vdW-DF3-opt1 run on CuLa2Pt4Si3 [C222] finished: density of states within about 0.4 eV of the Fermi energy = 0.533 states/eV per atom
MACE-MPA-0 (machine-learned potential) run on AgBaFeNaO8V2 [P3m1] finished: frequency of the highest optical mode at Γ in the computed cell = 873.0 cm^-1
HISS run on (010) BiSb3Te6 surface [P21/m], 8.5 Å film finished: electron affinity = 4.21 eV
rev-vdW-DF2 run on Cl6HgIr [C2] (remark: doubtful) finished: V/N = 25.1 Å3/atom
MACE-MPA-0 (machine-learned potential) run on Cd4MgTe6Zn [P3m1] finished: formation enthalpy = -0.55 eV per atom
HSEsol run on BiRh4Sn3Sr2 [P-4m2], neutral tin vacancy defect (5-fold site), 30-atom cell finished: density of states within about 0.4 eV of the Fermi energy = 0.407 states/eV per atom
DFT-HSE06 run on (010) CaPtSi surface [Pnma], 6.5 Å film (remark: doubtful: it includes the strain energy of another functional's geometry) finished: surface energy per unit area = 1.06 J m-2
r2SCAN+rVV10 run on Bi5SbSe3Te6, sheet (remark: doubtful) finished: electron affinity = 4.71 eV
DFT (LDA) run on MnFe2Ni3 [P4/mmm], (101) surface, 9.5 Å film finished: magnetic moment per atom = 1.47 μB per atom
DFT-r2SCAN run on CuO [P42/mmc] finished: density of states within about 0.4 eV of the Fermi energy = 0.569 states/eV per atom
DFT-r2SCAN run on Y3Cu9Al2 [C2/m], neutral Y vacancy (18-fold site), 28-atom cell finished: mean radial displacement of the defect's first coordination shell (positive outward) = -0.017 Å, maximum host-atom displacement Δr_max = 0.242 Å
DFT-HSE06 run on In8GaSn6 [R-3], (0001) surface, 12.7 Å film finished: density of states within about 0.2 eV of the Fermi energy = 0.415 states/eV per atom
SevenNet-0 (machine-learned potential) run on Fe4MoPt [F-43m], substitutional lead impurity at the molybdenum site, 1 in 4 finished: substitution energy = 2.71 eV
r2SCAN-L run on SrGeF6 [Fm-3m], (110) surface, 14.9 Å film (remark: doubtful: it includes the strain energy of another functional's geometry) finished: surface energy per unit area = 0.59 J m-2
HISS run on CrGaSe3 [P-1] finished: computed widest band gap in the vicinity of the Fermi level = 1.680 eV, computed E_LUMO − E_HOMO = 1.680 eV, maximum local spin moment = 3.186 μ_B
SCAN run on MgRh2Si [Fm-3m], neutral Mg vacancy, 32-atom cell finished: density of states within about 0.4 eV of the Fermi energy = 0.213 states/eV per atom
TASK run on HgS3Se3Zn5 [Pm], neutral sulfur antisite on the selenium site (site 3 of 3), 24-atom cell finished: computed widest band gap in the vicinity of the Fermi level = 2.343 eV, computed E_LUMO − E_HOMO = 2.343 eV
DFT-PBEsol run on Ge2Y3 [P4/mbm] finished: formation enthalpy = -0.86 eV per atom
WC run on 2H-AlCuO2, substitutional antimony impurity at the copper site, 1 in 8 finished: maximum local spin moment = 0.000 μ_B
HSEsol run on Ge2Hf3 [P4/mbm], substitutional titanium impurity at the germanium site, 1 in 12 finished: density of states within about 0.4 eV of the Fermi energy = 0.474 states/eV per atom
DFT-PBEsol run on (311) L12 CrPt3 surface, 7.0 Å film finished: density of states within about 0.2 eV of the Fermi energy = 1.246 states/eV per atom, electron spin polarization in an energy window around EF = 43.53 %
DFT-r2SCAN run on GaMn6Sn5Zr [P-6m2] finished: density of states within about 0.4 eV of the Fermi energy = 0.649 states/eV per atom, electron spin polarization in an energy window around EF = -39.95 %, maximum local spin moment = 3.709 μ_B
AM05 run on AsCrSb4Zr10 [C2], neutral antimony interstitial, 32-atom cell finished: density of states within about 0.4 eV of the Fermi energy = 0.770 states/eV per atom
PET-MAD-S 1.6 (machine-learned potential) run on CaMgTaN3 [P21/m] finished: Voigt–Reuss–Hill shear modulus = 97.39 GPa, polycrystalline Young's modulus (Hill) = 238.5 GPa, Hill-averaged Poisson ratio = 0.225, polycrystalline longitudinal sound velocity = 6.358 km s⁻¹, shear sound speed (polycrystalline) = 3.790 km s⁻¹, Debye temperature from elastic constants = 549.7 K
DFT-HSE06 run on (10-10) CuTe2Zr6 surface [P-62m], 6.6 Å film finished: density of states within about 0.2 eV of the Fermi energy = 0.822 states/eV per atom
HISS run on (001) Br5InK4 surface [I4/m], 6.5 Å film finished: ionization potential (IP) = 5.93 eV
MN12-SX run on Al3NP2 [P3m1] finished: computed widest band gap in the vicinity of the Fermi level = 1.222 eV, computed E_LUMO − E_HOMO = 1.222 eV
r2SCAN+SOC run on In3MoPt12 [P4/mmm] finished: density of states within about 0.4 eV of the Fermi energy = 0.580 states/eV per atom
PET-MAD-S 1.6 (machine-learned potential) run on AgAuBa2Mg4Si2 [Amm2] finished: B0 = 45 GPa
DFT-HSE06 run on stannite Cu2Se4SnZn, substitutional calcium impurity at the tin site, 1 in 4 finished: computed E_LUMO − E_HOMO = 0.000 eV
DFT-PBEsol run on Ga2Al2AsSb3 [Cm], (010) surface, 8.5 Å film finished: ionization potential (IP) = 4.82 eV
vdW-DF-cx run on AgBa2Sr [Pnma] (remark: doubtful: it includes the strain energy of another functional's geometry) finished: formation enthalpy = -0.09 eV per atom